{"compound": "o-hafnium dioxide", "space_group": "Pca21", "system": "(V_O–Ti_Hf) defect complex, charge -1, spin 1/2, on the O site with 4 Hf at a mean 2.18 Å, about C1 symmetry, nucleus: O with 2 Hf at 2.00 to 2.07 Å and 1 Ti at 2.13 Å, 2.13 Å from the atom with the most spin", "method": "r2SCAN on HSE06 geometries", "remark": "the electron may be partly the host's own; in a test radical the isotropic part was over 25% off the all-electron value", "isotropic hyperfine interaction with the oxygen-17 nucleus [MHz]": -4.40, "anisotropic part b of the ¹⁷O hyperfine interaction (A∥ = a_iso + 2b) [MHz]": -2.61}
{"compound": "m-zirconium oxide", "system": "W_Zr center, charge -1, spin 3/2, about C1 symmetry, nucleus: O with 3 Zr at 2.13 to 2.28 Å and 1 W at 2.20 Å, 2.2 Å from the atom with the most spin", "method": "DD-PBE0 on HSE06 geometries", "isotropic hyperfine interaction with the oxygen-17 nucleus [MHz]": -2.69, "anisotropic part b of the ¹⁷O hyperfine interaction (A∥ = a_iso + 2b) [MHz]": 1.54, "oxygen-17 quadrupole coupling constant (QCC) [MHz]": -1.09, "Voronoi atomic spin population ρ [electrons]": 0.079}
{"compound": "sapphire (aluminium oxide)", "system": "(La_Al–Ga_Al) defect complex, charge +1, spin 1/2, about C1 symmetry, nucleus: O with 4 Al at 1.86 to 1.99 Å, 2.52 Å from the atom with the most spin", "method": "DD-PBE0 on HSE06 geometries", "isotropic hyperfine interaction with the oxygen-17 nucleus [MHz]": -6.59, "anisotropic part b of the ¹⁷O hyperfine interaction (A∥ = a_iso + 2b) [MHz]": -6.86, "oxygen-17 quadrupole coupling constant (QCC) [MHz]": 2.14, "Voronoi atomic spin population ρ [electrons]": 0.036}
{"compound": "hafnon (hafnium orthosilicate)", "system": "(Ti_Hf–N_O) defect complex, charge 0, spin 1/2, about Cs symmetry, nucleus: O with 1 Si at 1.62 Å, 1 Hf at 2.09 Å and 1 Ti at 2.26 Å, 2.75 Å from the atom with the most spin, mean of 2 alike", "method": "DD-PBE0 on HSE06 geometries", "isotropic hyperfine interaction with the oxygen-17 nucleus [MHz]": -4.00, "anisotropic part b of the ¹⁷O hyperfine interaction (A∥ = a_iso + 2b) [MHz]": -2.30, "oxygen-17 quadrupole coupling constant (QCC) [MHz]": 3.19, "Voronoi atomic spin population ρ [electrons]": 0.011}
{"compound": "zinc(II) oxide (ZnO)", "system": "(N_O–Ag_Zn) defect complex, charge +2, spin 1, about Cs symmetry, nucleus: O with 4 Zn at 1.90 to 2.01 Å, 2.86 Å from the atom with the most spin, mean of 2 alike", "method": "PBEsol on HSE06 geometries", "isotropic hyperfine interaction with the oxygen-17 nucleus [MHz]": -4.25, "anisotropic part b of the ¹⁷O hyperfine interaction (A∥ = a_iso + 2b) [MHz]": -1.82, "oxygen-17 quadrupole coupling constant (QCC) [MHz]": -1.44, "Voronoi atomic spin population ρ [electrons]": 0.025}
{"compound": "ordered Hf0.5Zr0.5O2", "space_group": "Pc", "system": "(Ti_Hf–La_Zr) defect complex, polar orthorhombic phase, Hf and Zr in alternate (001) planes, charge -2, spin 1/2, about C1 symmetry, nucleus: O with 1 Hf at 2.08 Å, 2 Zr at 2.08 to 2.19 Å and 1 Ti at 2.48 Å, 2.48 Å from the atom with the most spin", "method": "r2SCAN on HSE06 geometries", "remark": "in a test radical the isotropic part was over 25% off the all-electron value", "isotropic hyperfine interaction with the oxygen-17 nucleus [MHz]": -3.67, "anisotropic part b of the ¹⁷O hyperfine interaction (A∥ = a_iso + 2b) [MHz]": -0.94}
{"compound": "MgO", "space_group": "Fm-3m", "system": "N on O's site next to Ti on Mg's site, charge -1, spin 1, about C2 symmetry, nucleus: O with 6 Mg at 2.06 to 2.14 Å, 4.71 Å from the atom with the most spin, mean of 2 alike", "method": "r2SCAN on HSE06 geometries", "remark": "in a test radical the isotropic part was over 25% off the all-electron value", "isotropic hyperfine interaction with the oxygen-17 nucleus [MHz]": -1.30, "anisotropic part b of the ¹⁷O hyperfine interaction (A∥ = a_iso + 2b) [MHz]": -0.17}
{"compound": "ZrSiO4", "space_group": "I41/amd", "system": "P on Si's site next to P on Si's site, charge +1, spin 1/2, about Cs symmetry, nucleus: O with 1 Si at 1.61 Å and 2 Zr at 2.19 to 2.21 Å, 2.21 Å from the atom with the most spin, mean of 2 alike", "method": "r2SCAN on HSE06 geometries", "remark": "this charge is never the stable one; in a test radical the isotropic part was over 25% off the all-electron value", "isotropic hyperfine interaction with the oxygen-17 nucleus [MHz]": 1.55, "anisotropic part b of the ¹⁷O hyperfine interaction (A∥ = a_iso + 2b) [MHz]": -1.39}
{"compound": "alpha-quartz silicon dioxide", "space_group": "P3221", "system": "Os_Si center, charge -1, spin 3/2, about C2 symmetry, nucleus: O with 2 Si at 1.61 Å, 4.44 Å from the atom with the most spin, mean of 2 alike", "method": "DD-PBE0 on HSE06 geometries", "isotropic hyperfine interaction with the oxygen-17 nucleus [MHz]": -0.22, "anisotropic part b of the ¹⁷O hyperfine interaction (A∥ = a_iso + 2b) [MHz]": -0.15, "oxygen-17 quadrupole coupling constant (QCC) [MHz]": -5.58, "Voronoi atomic spin population ρ [electrons]": 0.001}
{"compound": "rutile stannic oxide", "system": "Zn_Sn center, charge -1, spin 1/2, about Cs symmetry, nucleus: O with 2 Sn at 2.13 to 2.16 Å and 1 Zn at 2.28 Å, with the most spin", "method": "HSE06", "isotropic hyperfine interaction with the oxygen-17 nucleus [MHz]": -50.7, "anisotropic part b of the ¹⁷O hyperfine interaction (A∥ = a_iso + 2b) [MHz]": -133, "oxygen-17 quadrupole coupling constant (QCC) [MHz]": -14.0, "η_EFG": 0.39, "Voronoi atomic spin population ρ [electrons]": 0.918, "s-orbital spin population in the atom's PAW sphere [electrons]": 0.013}
{"compound": "bixbyite indium sesquioxide", "space_group": "Ia-3", "system": "(V_In–Hf_In) defect complex, charge -1, spin 1/2, on the In site with 6 O at a mean 2.18 Å and the In site with 6 O at a mean 2.19 Å, about C1 symmetry, nucleus: O with 3 In at 2.16 to 2.30 Å, with the most spin", "method": "r2SCAN on HSE06 geometries", "remark": "this charge is never the stable one; in a test radical the isotropic part was over 25% off the all-electron value", "isotropic hyperfine interaction with the oxygen-17 nucleus [MHz]": -89.2, "anisotropic part b of the ¹⁷O hyperfine interaction (A∥ = a_iso + 2b) [MHz]": -116}
{"compound": "rutile germanium oxide", "space_group": "P42/mnm", "system": "(V_O–F_O) defect complex, charge 0, spin 1/2, about C2v symmetry, nucleus: O with 3 Ge at 1.87 to 1.92 Å, 4.44 Å from the atom with the most spin, mean of 2 alike", "method": "HSE06", "isotropic hyperfine interaction with the oxygen-17 nucleus [MHz]": -3.60, "anisotropic part b of the ¹⁷O hyperfine interaction (A∥ = a_iso + 2b) [MHz]": -0.52, "oxygen-17 quadrupole coupling constant (QCC) [MHz]": 7.90, "η_EFG": 0.13, "Voronoi atomic spin population ρ [electrons]": 0.003, "site-projected net spin of p character (PAW sphere) [electrons]": 0.002}
{"compound": "cubic yttrium(III) oxide", "space_group": "Ia-3", "system": "(V_Y–N_O) defect complex, charge 0, spin 1, on the Y site with 6 O at a mean 2.28 Å, about C1 symmetry, nucleus: O with 4 Y at 2.29 to 2.31 Å, 3.06 Å from the atom with the most spin", "method": "HSE06", "isotropic hyperfine interaction with the oxygen-17 nucleus [MHz]": -1.95, "anisotropic part b of the ¹⁷O hyperfine interaction (A∥ = a_iso + 2b) [MHz]": -1.32, "oxygen-17 quadrupole coupling constant (QCC) [MHz]": 0.90, "η_EFG": 0.84, "Voronoi atomic spin population ρ [electrons]": 0.014, "s-orbital spin population in the atom's PAW sphere [electrons]": 0.001}